Relaxed structures from a DFT study of Zr at the Σ5 (310)[001] symmetric tilt grain boundary in fcc Al

They can include metastable forms and reference structures, such as a clean host or a free molecule. Learned potentials proposed many of the starting structures, and made any amorphous part.

A periodic cell (Al175Zr), relaxed in r2SCAN with the first 24 atoms held:
176
Lattice="7.9893 6.3161 0 -7.9893 6.3161 0 0 0 28.652" pbc="T T T"
Al -0.998 0.87 0
Al -2.996 2.927 0
Al 0.999 2.927 0
Al -4.993 7.186 0
Al -0.999 7.186 0
Al 2.996 7.186 0
Al -2.996 9.243 0
Al 0.999 9.243 0
Al -2.996 5.407 1.286
Al 0.999 5.407 1.286
Al 4.993 5.407 1.286
Al 0.999 11.723 1.286
Al -0.998 3.461 1.794
Al 2.996 3.46 1.794
Al -0.999 9.777 1.794
Al 2.996 9.777 1.794
Al -0.998 3.461 26.858
Al 2.996 3.46 26.858
Al -0.999 9.777 26.858
Al 2.996 9.777 26.858
Al -2.996 5.407 27.366
Al 0.999 5.407 27.366
Al 4.993 5.407 27.366
Al 0.999 11.723 27.366
Al 1 1.562 2.37
Al -2.998 7.883 2.369
Al 1.003 7.882 2.367
Al 4.996 7.88 2.369
Al -4.995 6.013 3.033
Al -0.997 6.015 3.021
Al 2.998 6.011 3.036
Al 6.991 6.012 3.033
Al -2.994 4.073 3.704
Al 1.006 4.073 3.707
Al 4.995 4.072 3.71
Al 1.001 10.393 3.708
Al -0.995 2.19 4.282
Al -4.991 8.505 4.286
Al -0.997 8.505 4.28
Al 2.998 8.508 4.286
Al -6.988 6.613 4.934
Al -2.994 6.61 4.923
Al 1.006 6.612 4.923
Al 4.999 6.611 4.934
Al -0.993 4.709 5.535
Al -4.991 4.711 5.557
Al 3.008 4.713 5.56
Al -0.994 11.024 5.564
Al -3 2.798 6.191
Al 1.018 2.802 6.19
Al -2.987 9.122 6.195
Al 1.001 9.123 6.193
Al -0.989 0.9 6.819
Al -4.979 7.22 6.821
Al -0.991 7.219 6.786
Al 3.002 7.219 6.818
Al -3 5.317 7.429
Al 1.019 5.314 7.426
Al 5.007 5.319 7.462
Al 1 11.637 7.463
Al -0.988 3.412 8.038
Al 3.03 3.412 8.086
Al -0.987 9.735 8.097
Al 2.989 9.732 8.091
Al 1.018 1.508 8.718
Al -2.973 7.835 8.714
Al 1.005 7.84 8.704
Al 4.996 7.827 8.723
Al -4.989 5.939 9.345
Al -0.987 5.933 9.256
Al 3.024 5.937 9.343
Al 6.999 5.947 9.375
Al -3.013 4.028 9.944
Al 1.043 4.023 9.938
Al 5.026 4.062 10.028
Al 0.997 10.382 10.02
Al -0.985 2.151 10.543
Al -4.958 8.459 10.596
Al -0.979 8.462 10.616
Al 2.996 8.462 10.596
Al 1.006 6.518 11.144
Al -2.963 6.524 11.186
Al -6.956 6.586 11.305
Al 4.981 6.591 11.315
Al -0.983 4.608 11.703
Al -4.994 4.685 11.902
Al 3.036 4.678 11.897
Al -0.99 11.079 11.96
Al -3.004 2.793 12.506
Al 1.046 2.79 12.496
Al -2.943 9.114 12.526
Al 0.985 9.145 12.514
Al -0.983 0.964 13.03
Zr -0.942 7.004 13.145
Al -4.838 7.143 13.07
Al 2.809 7.132 13.076
Al -0.972 3.659 14.244
Al 5.037 5.436 14.241
Al 2.99 3.426 14.311
Al -0.978 9.67 14.336
Al 3.042 9.742 14.313
Al 0.988 11.751 14.255
Al -3.027 5.556 14.756
Al 1.065 5.55 14.81
Al -0.982 0.977 15.602
Al -5.069 7.314 15.643
Al 3.119 7.318 15.643
Al -0.983 7.31 15.829
Al -2.928 2.941 16.12
Al 0.967 2.931 16.126
Al -3.019 9.221 16.158
Al 1.057 9.216 16.16
Al -4.985 4.794 16.734
Al 3.027 4.795 16.739
Al -0.981 11.092 16.675
Al -0.983 4.784 16.825
Al -6.994 6.638 17.387
Al 5.031 6.64 17.391
Al -3.021 6.664 17.453
Al 1.06 6.667 17.461
Al -0.985 2.248 18.076
Al -4.998 8.589 18.083
Al -0.984 8.6 18.125
Al 3.032 8.591 18.082
Al -2.992 4.139 18.679
Al 1.023 4.139 18.681
Al 5.018 4.149 18.655
Al 1.007 10.465 18.655
Al -4.996 6.025 19.304
Al -0.985 6.035 19.332
Al 3.026 6.022 19.308
Al 7.005 6.02 19.305
Al 1.014 1.6 19.926
Al -2.989 7.924 19.947
Al 5.007 7.916 19.931
Al 1.018 7.926 19.953
Al -0.987 3.5 20.579
Al 3.017 3.503 20.57
Al -0.987 9.829 20.593
Al 3.002 9.821 20.572
Al -2.992 5.398 21.199
Al 1.017 5.399 21.2
Al 5.006 5.398 21.2
Al 1.01 11.714 21.198
Al -0.99 0.969 21.833
Al -4.989 7.287 21.837
Al -0.989 7.289 21.846
Al 3.007 7.289 21.836
Al -2.989 2.865 22.457
Al 1.008 2.865 22.458
Al -2.99 9.183 22.466
Al 1.007 9.184 22.466
Al -4.986 4.766 23.094
Al -0.993 4.767 23.097
Al 3.001 4.765 23.095
Al -0.992 11.082 23.097
Al -6.984 6.655 23.719
Al -2.991 6.656 23.726
Al 1.007 6.656 23.727
Al 5.002 6.655 23.722
Al -0.993 2.222 24.368
Al -4.991 8.538 24.366
Al -0.994 8.54 24.372
Al 3.002 8.538 24.367
Al -2.99 4.106 24.943
Al 1.004 4.106 24.942
Al 4.998 4.102 24.942
Al 1.005 10.419 24.945
Al -4.992 6.033 25.627
Al -0.996 6.036 25.627
Al 2.999 6.032 25.623
Al 6.992 6.034 25.625
Al 1.001 1.575 26.279
Al -2.997 7.891 26.285
Al 1.003 7.891 26.285
Al 4.993 7.89 26.284

A slab (Al175Zr), relaxed in r2SCAN with the first 24 atoms held:
176
Lattice="7.9893 6.3161 0 -7.9893 6.3161 0 0 0 40.44" pbc="T T F"
Al -0.998 3.526 19.047
Al 2.997 3.526 19.047
Al -0.998 9.842 19.047
Al 2.997 9.842 19.047
Al -2.995 5.48 19.573
Al 0.999 5.48 19.573
Al 4.994 5.48 19.573
Al 0.999 11.796 19.573
Al -2.995 2.933 20.843
Al 0.999 2.933 20.843
Al -2.995 9.249 20.843
Al 0.999 9.249 20.843
Al -0.998 0.877 21.005
Al -4.992 7.193 21.005
Al -0.998 7.193 21.005
Al 2.997 7.193 21.005
Al -2.995 5.362 22.151
Al 0.999 5.362 22.151
Al 4.994 5.362 22.151
Al 0.999 11.678 22.151
Al -0.998 3.425 22.66
Al 2.997 3.425 22.66
Al -0.998 9.741 22.66
Al 2.997 9.741 22.66
Al -0.995 3.566 6.562
Al 3 3.565 6.56
Al -0.996 9.882 6.56
Al 3.001 9.88 6.561
Al -2.99 5.396 7.041
Al 1.005 5.396 7.039
Al 4.999 5.394 7.041
Al 1.004 11.711 7.04
Al -0.994 1.016 7.599
Al -4.99 7.332 7.595
Al -0.994 7.331 7.595
Al 3.002 7.332 7.595
Al -2.991 2.884 8.356
Al 1.004 2.885 8.354
Al -2.991 9.2 8.355
Al 1.004 9.2 8.354
Al -4.992 4.796 9.001
Al -0.996 4.797 9.002
Al 2.998 4.796 9.001
Al -0.996 11.111 9.002
Al -6.987 6.68 9.562
Al -2.992 6.679 9.562
Al 1.003 6.68 9.561
Al 4.997 6.679 9.563
Al -0.994 2.227 10.222
Al -4.99 8.543 10.221
Al -0.995 8.542 10.22
Al 3 8.543 10.22
Al -2.993 4.116 10.87
Al 1.002 4.116 10.87
Al 4.996 4.115 10.87
Al 1.002 10.432 10.87
Al -4.987 6.023 11.488
Al -0.993 6.023 11.488
Al 3.002 6.022 11.487
Al 6.997 6.023 11.488
Al 1.003 1.595 12.111
Al -2.992 7.91 12.111
Al 1.003 7.911 12.11
Al 4.996 7.91 12.11
Al -0.995 3.501 12.752
Al 3 3.5 12.751
Al -0.995 9.816 12.752
Al 3.001 9.816 12.751
Al -2.993 5.415 13.378
Al 1.001 5.415 13.377
Al 4.996 5.415 13.378
Al 1.001 11.731 13.377
Al -0.998 0.993 14.019
Al -4.993 7.31 14.019
Al -0.999 7.31 14.02
Al 2.996 7.31 14.018
Al -2.994 2.891 14.642
Al 1 2.891 14.641
Al -2.994 9.208 14.643
Al 1.001 9.207 14.644
Al -4.99 4.796 15.267
Al -0.994 4.795 15.268
Al 2.999 4.795 15.267
Al -0.995 11.111 15.268
Al -6.986 6.691 15.903
Al -2.992 6.692 15.902
Al 1.004 6.691 15.903
Al 4.998 6.691 15.902
Al -0.996 2.263 16.554
Al -4.991 8.58 16.551
Al -0.996 8.579 16.553
Al 2.998 8.579 16.553
Al -2.993 4.155 17.123
Al 1.002 4.155 17.126
Al 4.997 4.155 17.124
Al 1.003 10.472 17.128
Al -4.992 6.081 17.803
Al -0.996 6.08 17.803
Al 2.998 6.079 17.802
Al 6.992 6.08 17.802
Al 0.999 1.625 18.452
Al -2.996 7.942 18.453
Al 0.998 7.941 18.453
Al 4.993 7.941 18.454
Al 1.002 1.54 23.236
Al -2.995 7.857 23.235
Al 0.998 7.856 23.234
Al 4.996 7.855 23.235
Al -4.992 5.99 23.892
Al -0.999 5.99 23.89
Al 2.999 5.99 23.898
Al 6.992 5.987 23.898
Al 4.996 4.046 24.581
Al -2.995 4.056 24.562
Al 1.003 4.054 24.58
Al 0.996 10.372 24.579
Al -0.99 2.173 25.155
Al -4.994 8.488 25.17
Al -0.997 8.482 25.166
Al 2.99 8.488 25.157
Al -6.982 6.597 25.804
Al -2.998 6.601 25.787
Al 0.99 6.597 25.8
Al 4.993 6.598 25.792
Al -4.996 4.694 26.416
Al -1 4.697 26.411
Al 2.992 4.696 26.43
Al -0.999 11.012 26.435
Al -2.996 2.796 27.032
Al 1.018 2.788 27.075
Al -2.998 9.094 27.077
Al 0.98 9.106 27.084
Al -0.986 0.896 27.678
Al -4.984 7.189 27.723
Al -1.003 7.192 27.721
Al 2.989 7.214 27.678
Al -2.994 5.316 28.282
Al 1.012 5.304 28.342
Al 4.993 5.305 28.307
Al 0.991 11.619 28.343
Al -0.98 3.437 28.932
Al 2.984 9.753 28.929
Al 3.027 3.392 28.977
Al -1.02 9.706 28.972
Al 4.996 7.836 29.519
Al 1.002 1.514 29.613
Al 0.999 7.83 29.614
Al -2.996 7.761 29.676
Al 3.011 5.949 30.195
Al 6.977 5.951 30.196
Al -5.023 5.927 30.308
Al -0.971 5.928 30.306
Al -2.994 4.081 30.729
Al 1.049 4.074 30.9
Al 4.993 4.086 30.867
Al 0.949 10.39 30.902
Al -1.025 2.227 31.43
Al 3.022 8.544 31.432
Al -4.988 8.49 31.507
Al -1.003 8.492 31.51
Al 4.995 6.637 31.979
Al -7.127 6.64 32.143
Al 1.139 6.636 32.143
Zr -3 6.426 32.409
Al 3.069 4.746 32.865
Al -5.28 4.754 32.947
Al -0.719 4.753 32.932
Al -1.073 11.063 32.862
Al -3 3.173 33.273
Al -2.996 9.152 33.413
Al 0.934 2.763 33.479
Al 1.068 9.07 33.493
Al -1.266 1.076 33.9
Al 3.263 7.388 33.902
Al -5.157 7.376 33.995
Al -0.838 7.369 33.992

A slab (Al175Zr), relaxed in r2SCAN with the first 24 atoms held:
176
Lattice="7.9893 6.3161 0 -7.9893 6.3161 0 0 0 40.44" pbc="T T F"
Al -0.998 3.526 19.047
Al 2.997 3.526 19.047
Al -0.998 9.842 19.047
Al 2.997 9.842 19.047
Al -2.995 5.48 19.573
Al 0.999 5.48 19.573
Al 4.994 5.48 19.573
Al 0.999 11.796 19.573
Al -2.995 2.933 20.843
Al 0.999 2.933 20.843
Al -2.995 9.249 20.843
Al 0.999 9.249 20.843
Al -0.998 0.877 21.005
Al -4.992 7.193 21.005
Al -0.998 7.193 21.005
Al 2.997 7.193 21.005
Al -2.995 5.362 22.151
Al 0.999 5.362 22.151
Al 4.994 5.362 22.151
Al 0.999 11.678 22.151
Al -0.998 3.425 22.66
Al 2.997 3.425 22.66
Al -0.998 9.741 22.66
Al 2.997 9.741 22.66
Al -0.99 3.566 6.56
Al 3.003 3.569 6.562
Al -0.988 9.884 6.56
Al 3.006 9.883 6.562
Al -2.985 5.399 7.038
Al 1.007 5.399 7.04
Al 5.004 5.396 7.04
Al 1.01 11.713 7.039
Al -0.99 1.018 7.595
Al -4.984 7.333 7.594
Al -0.989 7.334 7.596
Al 3.004 7.333 7.597
Al -2.986 2.887 8.355
Al 1.007 2.887 8.354
Al -2.986 9.202 8.353
Al 1.008 9.203 8.355
Al -4.987 4.799 9.001
Al -0.992 4.798 9.001
Al 3.002 4.798 9.002
Al -0.992 11.114 9
Al -6.983 6.682 9.562
Al -2.987 6.682 9.562
Al 1.005 6.682 9.563
Al 5.002 6.681 9.562
Al -0.991 2.228 10.221
Al -4.986 8.545 10.22
Al -0.991 8.546 10.222
Al 3.003 8.545 10.221
Al -2.989 4.117 10.87
Al 1.005 4.117 10.87
Al 5 4.118 10.869
Al 1.005 10.435 10.87
Al -4.985 6.024 11.487
Al -0.989 6.025 11.488
Al 3.005 6.024 11.488
Al 7 6.025 11.488
Al 1.005 1.596 12.11
Al -2.99 7.912 12.109
Al 1.006 7.912 12.109
Al 5 7.912 12.111
Al -0.992 3.502 12.752
Al 3.002 3.502 12.751
Al -0.991 9.818 12.752
Al 3.002 9.818 12.752
Al -2.993 5.417 13.377
Al 1.003 5.416 13.377
Al 4.998 5.416 13.377
Al 1.004 11.732 13.378
Al -0.997 0.995 14.019
Al -4.992 7.311 14.019
Al -0.997 7.311 14.019
Al 2.998 7.311 14.018
Al -2.994 2.893 14.643
Al 1.002 2.892 14.644
Al -2.993 9.208 14.642
Al 1.002 9.208 14.642
Al -4.989 4.796 15.268
Al -0.994 4.796 15.268
Al 3.001 4.796 15.269
Al -0.993 11.112 15.269
Al -6.985 6.69 15.904
Al -2.992 6.692 15.901
Al 1.005 6.692 15.901
Al 4.999 6.691 15.904
Al -0.996 2.263 16.553
Al -4.99 8.581 16.552
Al -0.996 8.578 16.553
Al 3 8.579 16.552
Al -2.994 4.156 17.125
Al 1.003 4.156 17.125
Al 4.997 4.156 17.125
Al 1.003 10.473 17.127
Al -4.99 6.082 17.804
Al -0.996 6.08 17.802
Al 2.998 6.082 17.804
Al 6.993 6.08 17.803
Al 0.998 1.626 18.454
Al -2.996 7.941 18.451
Al 0.999 7.941 18.451
Al 4.994 7.942 18.455
Al 1.003 1.541 23.235
Al -2.996 7.854 23.233
Al 1.001 7.854 23.23
Al 4.994 7.858 23.236
Al -4.991 5.987 23.903
Al -0.996 5.985 23.89
Al 2.998 5.987 23.901
Al 6.994 5.989 23.892
Al -2.997 4.052 24.579
Al 1.001 4.052 24.578
Al 4.998 4.059 24.582
Al 1 10.372 24.58
Al -0.997 2.175 25.165
Al -4.993 8.488 25.168
Al -0.996 8.485 25.151
Al 2.998 8.487 25.166
Al -6.994 6.604 25.8
Al -2.996 6.597 25.794
Al 0.999 6.597 25.788
Al 4.995 6.603 25.796
Al -4.991 4.703 26.445
Al -1 4.702 26.424
Al 2.992 4.701 26.441
Al -0.998 11.024 26.424
Al -2.991 2.807 27.072
Al 0.993 2.804 27.073
Al -2.998 9.113 27.061
Al 1.002 9.115 27.057
Al -0.999 0.903 27.693
Al -4.997 7.211 27.704
Al -0.996 7.207 27.691
Al 3.002 7.212 27.701
Al -2.982 5.325 28.338
Al 0.989 5.322 28.34
Al 4.987 5.325 28.332
Al 1.008 11.64 28.33
Al -0.997 9.751 28.908
Al -0.995 3.424 28.988
Al 2.965 3.42 28.979
Al 3.035 9.741 28.976
Al 0.982 1.512 29.604
Al -3.008 7.848 29.581
Al 1.014 7.846 29.579
Al 5.014 7.832 29.601
Al 6.989 5.906 30.249
Al -4.976 5.951 30.244
Al 2.983 5.951 30.245
Al -0.997 5.942 30.266
Al -2.97 4.059 30.939
Al 0.973 4.058 30.942
Al 4.908 4.1 30.897
Al 1.084 10.414 30.895
Al -0.999 2.158 31.497
Al -5.026 8.485 31.472
Al 3.026 8.483 31.47
Zr -0.995 8.592 31.482
Al -6.981 6.586 32.129
Al -2.996 6.571 32.119
Al 1.006 6.567 32.121
Al 4.987 6.589 32.129
Al -0.998 4.645 32.943
Al -4.974 4.693 32.928
Al 2.98 4.694 32.924
Al -1 11.069 32.864
Al -3.083 9.056 33.413
Al 1.088 9.051 33.416
Al -2.98 2.717 33.454
Al 0.987 2.713 33.454
Al -0.997 0.887 33.919
Al -4.985 7.249 33.925
Al 2.991 7.251 33.925
Al -0.994 7.116 33.952

A slab (Al175Zr), relaxed in r2SCAN with the first 24 atoms held:
176
Lattice="7.9893 6.3161 0 -7.9893 6.3161 0 0 0 40.44" pbc="T T F"
Al -0.998 3.526 19.047
Al 2.997 3.526 19.047
Al -0.998 9.842 19.047
Al 2.997 9.842 19.047
Al -2.995 5.48 19.573
Al 0.999 5.48 19.573
Al 4.994 5.48 19.573
Al 0.999 11.796 19.573
Al -2.995 2.933 20.843
Al 0.999 2.933 20.843
Al -2.995 9.249 20.843
Al 0.999 9.249 20.843
Al -0.998 0.877 21.005
Al -4.992 7.193 21.005
Al -0.998 7.193 21.005
Al 2.997 7.193 21.005
Al -2.995 5.362 22.151
Al 0.999 5.362 22.151
Al 4.994 5.362 22.151
Al 0.999 11.678 22.151
Al -0.998 3.425 22.66
Al 2.997 3.425 22.66
Al -0.998 9.741 22.66
Al 2.997 9.741 22.66
Al -0.993 3.561 6.562
Al 3.002 3.561 6.563
Al -0.994 9.876 6.559
Al 3 9.878 6.562
Al -2.989 5.392 7.04
Al 1.006 5.39 7.043
Al 5.002 5.39 7.041
Al 1.003 11.706 7.042
Al -0.993 1.012 7.598
Al -4.986 7.328 7.598
Al -0.994 7.328 7.595
Al 3.003 7.329 7.598
Al -2.99 2.882 8.355
Al 1.005 2.881 8.356
Al -2.988 9.197 8.356
Al 1.003 9.197 8.355
Al -4.99 4.793 9.002
Al -0.996 4.793 9.002
Al 3.001 4.792 9.003
Al -0.995 11.108 9.002
Al -6.987 6.676 9.563
Al -2.99 6.676 9.563
Al 1.003 6.677 9.563
Al 4.999 6.676 9.563
Al -0.993 2.224 10.222
Al -4.988 8.54 10.221
Al -0.994 8.54 10.221
Al 3 8.54 10.222
Al -2.992 4.114 10.87
Al 1.003 4.113 10.87
Al 4.998 4.113 10.871
Al 1.003 10.43 10.87
Al -4.986 6.02 11.488
Al -0.993 6.021 11.488
Al 3.003 6.02 11.488
Al 6.998 6.021 11.489
Al 1.003 1.593 12.111
Al -2.991 7.909 12.11
Al 1.003 7.909 12.111
Al 4.998 7.908 12.11
Al -0.994 3.5 12.752
Al 3 3.498 12.753
Al -0.994 9.815 12.752
Al 3 9.815 12.752
Al -2.993 5.414 13.377
Al 1.001 5.414 13.377
Al 4.997 5.414 13.379
Al 1.001 11.73 13.378
Al -0.998 0.992 14.018
Al -4.993 7.308 14.019
Al -0.998 7.308 14.019
Al 2.996 7.309 14.019
Al -2.995 2.89 14.643
Al 1 2.89 14.643
Al -2.994 9.206 14.644
Al 1 9.205 14.644
Al -4.99 4.794 15.268
Al -0.995 4.794 15.268
Al 2.999 4.795 15.268
Al -0.995 11.111 15.269
Al -6.987 6.691 15.903
Al -2.991 6.69 15.902
Al 1.002 6.69 15.903
Al 4.998 6.691 15.904
Al -0.996 2.262 16.552
Al -4.99 8.579 16.552
Al -0.996 8.577 16.554
Al 2.998 8.578 16.552
Al -2.993 4.154 17.124
Al 1.002 4.155 17.124
Al 4.997 4.155 17.125
Al 1.002 10.471 17.127
Al -4.991 6.082 17.804
Al -0.996 6.078 17.802
Al 2.997 6.081 17.802
Al 6.992 6.081 17.802
Al 0.997 1.627 18.452
Al -2.995 7.94 18.455
Al 0.998 7.94 18.454
Al 4.994 7.941 18.454
Al 1.001 1.541 23.236
Al -2.995 7.853 23.23
Al 1.003 7.856 23.231
Al 4.994 7.856 23.236
Al -4.991 5.991 23.892
Al -0.998 5.987 23.894
Al 2.998 5.99 23.892
Al 6.991 5.992 23.89
Al -2.992 4.056 24.58
Al 1 4.056 24.579
Al 4.992 4.056 24.572
Al 1.001 10.371 24.573
Al -0.998 8.484 25.146
Al -0.999 2.167 25.16
Al -4.995 8.488 25.159
Al 3.002 8.488 25.161
Al -6.988 6.596 25.794
Al -3.003 6.596 25.797
Al 1.004 6.598 25.792
Al 4.992 6.6 25.799
Al -4.997 4.699 26.43
Al -0.999 4.701 26.437
Al 3 4.699 26.43
Al -1 11.015 26.408
Al 1.006 9.107 27.047
Al -2.993 2.795 27.067
Al 0.995 2.794 27.07
Al -3.003 9.108 27.051
Al -0.997 0.878 27.69
Al -5.011 7.203 27.705
Al -0.997 7.202 27.669
Al 3.017 7.198 27.699
Al -2.998 5.316 28.337
Al 1.004 5.313 28.336
Al 0.994 11.607 28.349
Al 5.002 5.292 28.351
Al -0.992 9.721 28.895
Al -0.996 3.426 28.963
Al 2.985 3.415 28.961
Al 3.016 9.73 28.965
Al 0.969 1.5 29.592
Al -3.011 7.836 29.569
Al 1.016 7.838 29.57
Al 5.026 7.817 29.597
Al -0.998 5.954 30.223
Al -5.003 5.934 30.252
Al 3.006 5.937 30.251
Al 6.991 5.88 30.275
Al -2.971 4.103 30.89
Al 0.977 4.105 30.893
Al 4.974 4.058 30.907
Al 1.014 10.373 30.908
Al -0.998 8.514 31.34
Al -5.057 8.499 31.445
Al 3.057 8.502 31.444
Al -0.998 2.228 31.468
Al -7.035 6.596 32.136
Al -2.999 6.622 32.109
Al 1.01 6.623 32.109
Al 5.035 6.599 32.13
Al -4.984 4.756 32.857
Al -0.995 4.838 32.868
Al 2.994 4.762 32.861
Zr -1.007 10.855 32.967
Al -2.956 2.86 33.397
Al 0.959 2.857 33.397
Al 1.209 9.061 33.441
Al -3.211 9.054 33.452
Al -1 7.569 33.838
Al -1.004 0.988 33.922
Al -5.081 7.254 33.926
Al 3.081 7.262 33.925

A slab (Al175Zr), relaxed in r2SCAN with the first 24 atoms held:
176
Lattice="7.9893 6.3161 0 -7.9893 6.3161 0 0 0 40.44" pbc="T T F"
Al -0.998 3.526 19.047
Al 2.997 3.526 19.047
Al -0.998 9.842 19.047
Al 2.997 9.842 19.047
Al -2.995 5.48 19.573
Al 0.999 5.48 19.573
Al 4.994 5.48 19.573
Al 0.999 11.796 19.573
Al -2.995 2.933 20.843
Al 0.999 2.933 20.843
Al -2.995 9.249 20.843
Al 0.999 9.249 20.843
Al -0.998 0.877 21.005
Al -4.992 7.193 21.005
Al -0.998 7.193 21.005
Al 2.997 7.193 21.005
Al -2.995 5.362 22.151
Al 0.999 5.362 22.151
Al 4.994 5.362 22.151
Al 0.999 11.678 22.151
Al -0.998 3.425 22.66
Al 2.997 3.425 22.66
Al -0.998 9.741 22.66
Al 2.997 9.741 22.66
Al 3.044 3.39 6.547
Al -0.914 3.695 6.545
Al -1.039 9.709 6.549
Al 2.921 10.01 6.552
Zr 4.995 5.428 6.945
Al 1.203 5.39 7.013
Al 0.815 11.705 7.021
Al -2.988 5.402 7.051
Al -0.958 1.121 7.622
Al -5.043 7.245 7.622
Al -0.931 7.242 7.617
Al 2.961 7.439 7.624
Al -2.99 2.89 8.298
Al 1.016 2.911 8.34
Al 0.992 9.224 8.349
Al -2.995 9.177 8.365
Al -4.993 4.799 9.023
Al -0.993 4.799 9.02
Al 3.045 4.79 8.997
Al -1.046 11.104 8.996
Al 4.997 6.672 9.531
Al -6.997 6.674 9.552
Al -2.992 6.692 9.569
Al 1.014 6.675 9.551
Al -1.013 2.244 10.22
Al -4.994 8.547 10.219
Al -0.992 8.548 10.219
Al 3.017 8.559 10.222
Al -2.994 4.136 10.856
Al 1.011 4.126 10.861
Al 4.999 4.103 10.904
Al 0.991 10.441 10.858
Al -4.987 6.029 11.491
Al -0.993 6.03 11.494
Al 3.02 6.019 11.477
Al 6.978 6.021 11.484
Al 0.996 1.595 12.098
Al -2.99 7.911 12.137
Al 1.008 7.91 12.1
Al 4.998 7.916 12.101
Al -0.992 3.502 12.753
Al 3 3.499 12.763
Al -0.994 9.814 12.765
Al 2.998 9.82 12.753
Al -2.992 5.414 13.376
Al 1.009 5.415 13.374
Al 4.997 5.415 13.397
Al 0.995 11.73 13.374
Al -0.996 0.992 14.018
Al -4.995 7.309 14.022
Al -0.991 7.307 14.024
Al 2.997 7.308 14.018
Al -2.994 2.888 14.639
Al 1.001 2.889 14.64
Al 1.003 9.205 14.638
Al -2.992 9.207 14.66
Al -4.989 4.793 15.266
Al -0.994 4.796 15.267
Al 3.002 4.793 15.274
Al -0.994 11.11 15.273
Al -6.987 6.692 15.901
Al -2.99 6.686 15.904
Al 1.004 6.69 15.902
Al 4.997 6.693 15.902
Al -0.996 2.262 16.55
Al -4.993 8.577 16.558
Al -0.992 8.575 16.556
Al 2.998 8.577 16.551
Al -2.992 4.154 17.124
Al 1.003 4.156 17.12
Al 5 4.155 17.132
Al 1.002 10.47 17.121
Al -4.992 6.078 17.804
Al -0.995 6.078 17.807
Al 3 6.078 17.801
Al 6.993 6.081 17.802
Al 0.997 1.625 18.454
Al -2.995 7.939 18.457
Al 1.002 7.941 18.456
Al 4.99 7.94 18.454
Al 1.001 1.538 23.234
Al -2.994 7.855 23.234
Al 1.001 7.856 23.233
Al 4.995 7.857 23.231
Al -4.99 5.988 23.891
Al -0.996 5.989 23.891
Al 2.998 5.989 23.891
Al 6.993 5.989 23.892
Al -2.994 4.054 24.574
Al 1.001 4.055 24.574
Al 4.995 4.054 24.575
Al 1.002 10.37 24.573
Al -0.998 2.171 25.16
Al -4.992 8.487 25.16
Al -0.997 8.486 25.16
Al 2.997 8.487 25.16
Al -6.991 6.597 25.792
Al -2.997 6.598 25.793
Al 0.997 6.598 25.792
Al 4.992 6.598 25.791
Al -4.996 4.696 26.426
Al -1.002 4.697 26.427
Al 2.993 4.697 26.425
Al -1.001 11.013 26.426
Al -2.996 2.795 27.064
Al 0.998 2.794 27.065
Al -2.996 9.111 27.065
Al 0.998 9.111 27.065
Al -0.997 0.885 27.688
Al -4.991 7.201 27.69
Al -0.997 7.201 27.69
Al 2.998 7.201 27.689
Al -2.994 5.3 28.331
Al 1.001 5.3 28.331
Al 4.996 5.3 28.33
Al 1 11.616 28.331
Al -0.994 3.408 28.954
Al 3.001 3.407 28.953
Al -0.994 9.723 28.954
Al 3.002 9.723 28.955
Al 1.001 1.5 29.578
Al -2.994 7.816 29.577
Al 1.001 7.817 29.576
Al 4.995 7.817 29.577
Al -4.992 5.93 30.222
Al -0.998 5.93 30.223
Al 2.997 5.93 30.222
Al 6.992 5.929 30.221
Al -2.995 4.065 30.881
Al 0.999 4.064 30.881
Al 4.995 4.064 30.881
Al 1.001 10.38 30.881
Al -0.998 2.18 31.444
Al -4.993 8.496 31.443
Al -0.997 8.497 31.444
Al 2.998 8.497 31.445
Al -6.988 6.585 32.09
Al -2.992 6.585 32.089
Al 1.003 6.585 32.088
Al 4.998 6.584 32.089
Al -4.991 4.716 32.847
Al -0.998 4.716 32.848
Al 2.997 4.715 32.846
Al -0.997 11.032 32.847
Al -2.993 2.778 33.403
Al 0.999 2.778 33.403
Al -2.994 9.095 33.404
Al 1.002 9.094 33.403
Al -0.999 0.948 33.888
Al -4.991 7.267 33.885
Al -0.995 7.266 33.886
Al 3 7.263 33.886
